Simulation summary

Formula, Symmetry, System, Method, Remark, ¹¹⁵In isotropic hyperfine constant [MHz], Anisotropic ¹¹⁵In hyperfine interaction constant b (A∥ = a + 2b) [MHz]
bixbyite In₂O₃, Ia3̄, "Mg_In defect, charge 0, spin 1/2, on the In site with 6 O at a mean 2.19 Å, about C2 symmetry, nucleus: In with 6 O at 2.12 to 2.24 Å, 4.45 Å from the atom with the most spin, mean of 2 alike", r2SCAN on HSE06 geometries, "a lower, rearranged state exists; the isotropic part lacks core polarization", -10.1, 0.21